Calculated properties

Compound  Symmetry  System  Method  Remark  Result
hafnium dioxide  Pca2_1  oxygen vacancy adjacent to a substitutional strontium impurity at the hafnium site, charge-state-specific ground-state geometry  DFT-HSE06  not checked against measurements  lowest eigenvalue of the elastic dipole tensor in charge state 0 (positive for lattice expansion) 9.8 eV; middle principal value of the elastic dipole tensor P_ij at q = 0 (positive = expands the crystal) 11.5 eV; P_1 in the 0 charge state (elastic dipole principal values ordered P_1 ≥ P_2 ≥ P_3, positive for dilatation of the crystal) 16.4 eV
α-aluminium oxide  -  substitutional nitrogen impurity at the oxygen site adjacent to a substitutional carbon impurity at the oxygen site, charge-state-specific ground-state geometry  DFT-HSE06  the spin is unsure; the supercell may bias an open shell's anisotropy; not checked against measurements  lowest principal value of the elastic dipole tensor for q = +1, E_F = E_VBM (positive = expansive) 3.2 eV; intermediate principal value of the elastic dipole tensor (positive = expansive) for charge state +1, Fermi level at the VBM 12.5 eV; P_max(q = +1, E_F = E_VBM), largest eigenvalue of the elastic dipole tensor (positive = expansion) 18.1 eV
cassiterite (stannic oxide)  -  substitutional niobium impurity at the tin site adjacent to a substitutional gallium impurity at the tin site, charge-state-specific ground-state geometry  DFT-HSE06  the supercell may bias an open shell's anisotropy; not checked against measurements  lowest principal value of the elastic dipole tensor for q = +1, E_F = E_VBM (positive = expansive) -14.1 eV; intermediate principal value of the elastic dipole tensor (positive = expansive) for charge state +1, Fermi level at the VBM -9.1 eV; P_max(q = +1, E_F = E_VBM), largest eigenvalue of the elastic dipole tensor (positive = expansion) 2.4 eV
4H-silicon carbide  -  substitutional gallium impurity at the silicon site adjacent to a substitutional gallium impurity at the silicon site, charge-state-specific ground-state geometry  DD-r2SCAN  the pair may not be bound; not checked against measurements  lowest principal value of the elastic dipole tensor for q = -2, E_F = E_VBM (positive = expansive) 10.5 eV; intermediate principal value of the elastic dipole tensor (positive = expansive) for charge state -2, Fermi level at the VBM 11.2 eV; P_max(q = -2, E_F = E_VBM), largest eigenvalue of the elastic dipole tensor (positive = expansion) 19.2 eV
diamond cubic Si  Fd-3m  Pt on Si's site next to interstitial H, in its lowest form at each charge  DFT-r2SCAN  -  lowest principal value of the elastic dipole tensor for q = +1, E_F = E_VBM (positive = expansive) -3.4 eV; intermediate principal value of the elastic dipole tensor (positive = expansive) for charge state +1, Fermi level at the VBM -3.3 eV; P_max(q = +1, E_F = E_VBM), largest eigenvalue of the elastic dipole tensor (positive = expansion) 9.2 eV